1. RbSiS₃ [P1̄]: r²SCAN + spin-orbit coupling valence-band spin-splitting energy 0.00 meV, coefficient α of the SOC-induced valence-band spin splitting 0.00 eV Å, conduction-band spin splitting 0.00 meV, spin-splitting strength α in the conduction band 0.00 eV Å
2. V₃MoRu₂ [P4/mmm]: DFT (r2SCAN) C11 432 GPa, C12 174 GPa, C13 163 GPa, C33 428 GPa, C44 97.3 GPa, C66 97.7 GPa
3. La2Ru2Zn [C2/c]: DFT (r2SCAN) closest La–Ru contact distance 2.51 angstrom, closest Ru–Zn contact distance 2.61 angstrom
4. K₅VO₄F₂ [Amm2]: hybrid DFT (HSE06) calculated Eg 5.57 eV